{"formula": "R-3m B6O(0001) on Fm-3m MgSe(100), fit 2", "xc": "r2SCAN+rVV10", "work of separation W_sep [J m-2]": 0.900, "shortest nearest-neighbor distance across the interface [Å]": 2.10, "interface dipole barrier [eV]": 2.05}
{"formula": "I-42m Cu2CdSnTe4(001) on R3m GeTe(11-20)", "xc": "r2SCAN+rVV10", "work of separation W_sep [J m-2]": 0.405, "shortest nearest-neighbor distance across the interface [Å]": 2.59, "interface dipole barrier [eV]": 0.217}
{"formula": "Fd-3m Ge(100) on F-43m GaSb(100)", "xc": "r2SCAN+rVV10", "work of separation W_sep [J m-2]": 1.37, "shortest nearest-neighbor distance across the interface [Å]": 2.42, "interface dipole barrier [eV]": 0.426}
{"formula": "film of InBr(010) on Si(110), fit 3", "xc": "r2SCAN+rVV10", "work of separation W_sep [J m-2]": 1.03, "shortest nearest-neighbor distance across the interface [Å]": 2.34, "interface dipole barrier [eV]": -1.35}
{"formula": "P63/mmc Co(0001) on Pm-3m AuZn(110), fit 2", "xc": "r2SCAN+rVV10", "work of separation W_sep [J m-2]": 3.29, "shortest nearest-neighbor distance across the interface [Å]": 2.47, "junction contact potential [eV]": 0.190}
{"formula": "film of FeNi(101) on GeSb2Te4(0001)", "xc": "r2SCAN+rVV10", "remark": "this method failed a lab check: work of separation", "work of separation W_sep [J m-2]": 1.42}
{"formula": "film of Tc(10-11) on Cu(110), fit 2", "xc": "r2SCAN+rVV10", "work of separation W_sep [J m-2]": 3.80, "shortest nearest-neighbor distance across the interface [Å]": 2.41, "junction contact potential [eV]": 0.324}
{"formula": "film of Sr2GeSe4(100) on ferroelectric orthorhombic ZrO2(110), fit 2", "xc": "r2SCAN+rVV10", "work of separation W_sep [J m-2]": 0.959, "shortest nearest-neighbor distance across the interface [Å]": 2.40, "interface dipole barrier [eV]": -0.450}